Calculated properties

We ran r2SCAN on HSE06 geometries on Au on Ga's site in wurtzite GaN [P63mc] (charge +1, spin 3/2, about C3v symmetry, nucleus: Au with 4 N at 2.12 Å, part of the defect and with the most spin) (remark: transition-metal guests' couplings missed their lab check; the orbital term is left out, and may be large) and found that its isotropic hyperfine parameter a for ¹⁹⁷Au is -109 MHz and its axial hyperfine constant b of the ¹⁹⁷Au nucleus (where A∥ = a + 2b) is 0.43 MHz. We ran r2SCAN on HSE06 geometries on Au_{Ti} in tetragonal TiSrO₃ [I4/mcm, No. 140] (charge 0, spin 1/2, about C1 symmetry, nucleus: Au with 6 O at 1.98 to 2.15 Å, part of the defect and with the most spin) (remark: transition-metal guests' couplings missed their lab check; this charge is never the stable one; some of the distortion may be the host's own; the orbital term is left out, and may be large) and found that its isotropic hyperfine parameter a for ¹⁹⁷Au is -40.7 MHz and its axial hyperfine constant b of the ¹⁹⁷Au nucleus (where A∥ = a + 2b) is 18.6 MHz.